Computed values

When a P interstitial (Pᵢ) in wurtzite gallium nitride (P6₃mc) (μi = μi(pure element) for every species) is calculated with rev-vdW-DF2 with HSE06 band edges (remark: a lower state may be missing; not checked against measurements), the formation energy with the Fermi level at midgap is 6.43 eV and the most stable charge state with the Fermi level at midgap is 1 e. When a Ta interstitial (Taᵢ) in galena (lead sulfide) (μi = μi(pure element) for every species) is calculated with HSE06 (remark: a lower state may be missing; an unsure finite-size correction; a hybrid suits this metal reservoir poorly; not checked against measurements), the formation energy with the Fermi level at midgap is 0.98 eV, the most stable charge state with the Fermi level at midgap is 5 e and the formation energy (charge +5, Fermi level at VBM) is -1.03 eV. When a Nb atom occupying a Ga lattice site (NbGa) in zinc-blende gallium arsenide (μi = μi(pure element) for every species) is calculated with rev-vdW-DF2 with HSE06 band edges (remark: not checked against measurements), the formation energy with the Fermi level at midgap is 2.13 eV and the most stable charge state with the Fermi level at midgap is 0.00 e. We ran r2SCAN+rVV10 with HSE06 band edges on a Zn atom occupying an In lattice site (ZnIn) in zinc-blende indium phosphide (μi = μi(pure element) for every species) (remark: not checked against measurements) and found that its formation energy with the Fermi level at midgap is 0.45 eV and its most stable charge state with the Fermi level at midgap is -1 e. We ran r2SCAN with HSE06 band edges on a Ca atom occupying a Ti lattice site (CaTi) in rutile (titanium dioxide) (μi = μi(pure element) for every species) (remark: not checked against measurements) and found that its formation energy with the Fermi level at midgap is 3.40 eV and its most stable charge state with the Fermi level at midgap is -2 e. We ran rev-vdW-DF2 with HSE06 band edges on a Pt interstitial (Ptᵢ) in B-tantalum pentoxide (C2/c) (μi = μi(pure element) for every species) (remark: a lower state may be missing; an unsure finite-size correction; not checked against measurements) and found that its formation energy with the Fermi level at midgap is 2.36 eV and its most stable charge state with the Fermi level at midgap is 4 e. We ran r2SCAN+rVV10 with HSE06 band edges on a Si atom occupying a S lattice site (SiS) in 3R-molybdenum disulfide (R3m) (at the 3a Wyckoff position, CN = 3 (Mo), d_avg = 2.40 Å, Δμi = 0 for all exchanged species, referenced to the pure elements) (remark: a lower state may be missing; not checked against measurements) and found that its formation energy with the Fermi level at midgap is 3.09 eV and its most stable charge state with the Fermi level at midgap is -1 e. We ran rev-vdW-DF2 with HSE06 band edges on an Y atom occupying a Pb lattice site (YPb) in PZT 50/50 (R3m) (at the 3a Wyckoff position, CN = 9 (O), d_avg = 2.77 Å, Δμi = 0 for all exchanged species, referenced to the pure elements) (remark: not checked against measurements) and found that its formation energy with the Fermi level at midgap is -5.37 eV and its most stable charge state with the Fermi level at midgap is 1 e. When an Y atom occupying a Ti lattice site (YTi) in tetragonal barium titanate (μi = μi(pure element) for every species) is calculated with HSE06 (remark: the perfect host is probably unstable at 0 K; a hybrid suits this metal reservoir poorly; not checked against measurements), the formation energy with the Fermi level at midgap is 0.73 eV, the most stable charge state with the Fermi level at midgap is -1 e, the formation energy (charge 0, Fermi level at VBM) is 2.11 eV and the formation energy (charge -1, Fermi level at VBM) is 2.41 eV. When K on Sn's site in α-SnO (P4/nmm) (with the pure elements as reservoirs) is calculated with rev-vdW-DF2 with HSE06 band edges (remark: an unsure finite-size correction; not converged with the cell's size; not checked against measurements), the formation energy with the Fermi level at midgap is -0.73 eV and the most stable charge state with the Fermi level at midgap is -1 e. When a B interstitial (Bᵢ) in α-alumina (μi = μi(pure element) for every species) is calculated with HSE06 (remark: a lower state may be missing; not checked against measurements), the formation energy with the Fermi level at midgap is 3.52 eV, the most stable charge state with the Fermi level at midgap is 3 e, the formation energy (charge +3, Fermi level at VBM) is -8.64 eV and the formation energy (charge +1, Fermi level at VBM) is 1.63 eV. We ran rev-vdW-DF2 with HSE06 band edges on a Ti atom occupying an Y lattice site (TiY) in rhombohedral yttrium oxyfluoride (R3̄m) (μi = μi(pure element) for every species) (remark: not checked against measurements) and found that its formation energy with the Fermi level at midgap is 2.24 eV and its most stable charge state with the Fermi level at midgap is 1 e. When Ni on Sc's site in ScAl7N8 (Cm) (an ordered alloy, with the pure elements as reservoirs) is calculated with HSE06 (remark: a hybrid suits this metal reservoir poorly; not checked against measurements), the formation energy with the Fermi level at midgap is 4.16 eV, the most stable charge state with the Fermi level at midgap is -1 e, the formation energy (charge +1, Fermi level at VBM) is 3.91 eV, the formation energy (charge 0, Fermi level at VBM) is 4.38 eV, the formation energy (charge -1, Fermi level at VBM) is 6.84 eV and the formation energy (charge -2, Fermi level at VBM) is 11.77 eV. When a C interstitial (Cᵢ) in h-boron nitride (P6₃/mmc) (μi = μi(pure element) for every species) is calculated with r2SCAN+rVV10 with HSE06 band edges (remark: a lower state may be missing; not checked against measurements), the formation energy with the Fermi level at midgap is 6.67 eV and the most stable charge state with the Fermi level at midgap is -1 e. We ran HSE06 on an As atom occupying a Ge lattice site (AsGe) in hexagonal germanium dioxide (μi = μi(pure element) for every species) (remark: not checked against measurements) and found that its formation energy with the Fermi level at midgap is 1.33 eV, its most stable charge state with the Fermi level at midgap is 1 e, its formation energy (charge +1, Fermi level at VBM) is -1.60 eV and its formation energy (charge -1, Fermi level at VBM) is 7.29 eV. When a Sb atom occupying a Mg lattice site (SbMg) in rock-salt magnesium oxide (μi = μi(pure element) for every species) is calculated with HSE06 (remark: not checked against measurements), the formation energy with the Fermi level at midgap is 6.97 eV, the most stable charge state with the Fermi level at midgap is 1 e, the formation energy (charge +3, Fermi level at VBM) is -2.45 eV, the formation energy (charge +1, Fermi level at VBM) is 3.70 eV, the formation energy (charge 0, Fermi level at VBM) is 9.62 eV and the formation energy (charge -1, Fermi level at VBM) is 15.58 eV. When a P atom occupying an O lattice site (PO) in tetragonal lead titanate (P4mm) (Wyckoff site 1b, CN = 1 (Ti), d_avg = 1.76 Å, elemental reservoirs) is calculated with HSE06 (remark: an unsure finite-size correction; a lower state may be missing; not checked against measurements), the formation energy with the Fermi level at midgap is 4.57 eV, the most stable charge state with the Fermi level at midgap is 7 e and the formation energy (charge +7, Fermi level at VBM) is -6.45 eV. We ran HSE06 on a W atom occupying a Si lattice site (WSi) in sinoite (disilicon dinitride oxide) (μi = μi(pure element) for every species) (remark: a hybrid suits this metal reservoir poorly; not checked against measurements) and found that its formation energy with the Fermi level at midgap is 5.30 eV, its most stable charge state with the Fermi level at midgap is 0.00 e, its formation energy (charge +2, Fermi level at VBM) is 0.76 eV, its formation energy (charge +1, Fermi level at VBM) is 2.30 eV, its formation energy (charge 0, Fermi level at VBM) is 5.30 eV and its formation energy (charge -1, Fermi level at VBM) is 10.24 eV. When a Cr interstitial (Crᵢ) in monoclinic zirconia (μi = μi(pure element) for every species) is calculated with r2SCAN with HSE06 band edges (remark: a lower state may be missing; not checked against measurements), the formation energy with the Fermi level at midgap is 0.63 eV and the most stable charge state with the Fermi level at midgap is 2 e. We ran rev-vdW-DF2 with HSE06 band edges on Mo on Hf's site in HfO2 (Pca21) (with the pure elements as reservoirs) (remark: not checked against measurements) and found that its formation energy with the Fermi level at midgap is 5.85 eV and its most stable charge state with the Fermi level at midgap is 0.00 e. We ran HSE06 on an Y atom occupying a Zn lattice site (YZn) in wurtzite zinc oxide (μi = μi(pure element) for every species) (remark: a hybrid suits this metal reservoir poorly; not checked against measurements) and found that its formation energy with the Fermi level at midgap is -4.86 eV, its most stable charge state with the Fermi level at midgap is 1 e and its formation energy (charge +1, Fermi level at VBM) is -6.13 eV. We ran r2SCAN with HSE06 band edges on a Si atom occupying a Zr lattice site (SiZr) in ordered Hf₀.₅Zr₀.₅O₂ (P1̄) (ordered alloy, chemical potentials referenced to the elemental phases) (remark: not checked against measurements) and found that its formation energy with the Fermi level at midgap is 4.72 eV and its most stable charge state with the Fermi level at midgap is 0.00 e. We ran r2SCAN+rVV10 with HSE06 band edges on a Re atom occupying a Mo lattice site (ReMo) in hexagonal molybdenum ditelluride (μi = μi(pure element) for every species) (remark: not checked against measurements) and found that its formation energy with the Fermi level at midgap is 1.17 eV and its most stable charge state with the Fermi level at midgap is 1 e. We ran rev-vdW-DF2 with HSE06 band edges on an O atom occupying an As lattice site (OAs) in cubic boron arsenide (μi = μi(pure element) for every species) (remark: not checked against measurements) and found that its formation energy with the Fermi level at midgap is 0.62 eV and its most stable charge state with the Fermi level at midgap is 0.00 e.